DFT results

orthorhombic lead iron tantalate (space group #25) was studied in DFT-PBE (remark: not the ground state), where its formation energy per atom equals -1.77 eV atom⁻¹.
Within DFT-PBE, hexagonal iron telluride (space group #194) (remark: not the ground state) is found to have a formation energy per atom of 0.19 eV atom⁻¹.
orthorhombic Mo₆BC₃ (space group #38) was studied in DFT (r2SCAN), where its formation energy per atom equals 0.10 eV atom⁻¹.
Within DFT (r2SCAN), Pb2SnTiO6 (space group Pmm2) (remark: doubtful: it includes the strain energy of another functional's geometry) is found to have a formation energy per atom of -2.06 eV atom⁻¹.
Within DFT-PBE, rhombohedral LaBiAl₂O₆ (space group #155) is found to have a formation energy per atom of -2.65 eV atom⁻¹.
CdCrSSe (space group R3m) was studied in AM05 (remark: doubtful: it includes the strain energy of another functional's geometry), where its formation energy per atom equals -0.37 eV atom⁻¹.
trigonal Mo₂S₂SeTe (space group #156) was studied in rVV10, where its formation energy per atom equals -0.63 eV atom⁻¹.
orthorhombic ordered Ta₀.₅Nb₀.₅P (space group #44) was studied in PET-OMat-S (machine-learned potential), where its formation energy per atom equals -0.95 eV atom⁻¹.
Hg3SeTe2 (space group C222) was studied in PET-OMat-S (machine-learned potential), where its formation energy per atom equals -0.09 eV atom⁻¹.
Within PBE+D3(BJ), orthorhombic Pb₂ZrGeO₆ (space group #25) is found to have a formation energy per atom of -1.98 eV atom⁻¹.
rhombohedral ScInO₃ (space group #161) was studied in r2SCAN+D3(BJ)-ATM, where its formation energy per atom equals -2.85 eV atom⁻¹.
Within DFT (LDA), rhombohedral Na₂Sb₂O₃S₃ (space group #146) (remark: doubtful: it includes the strain energy of another functional's geometry) is found to have a formation energy per atom of -1.01 eV atom⁻¹.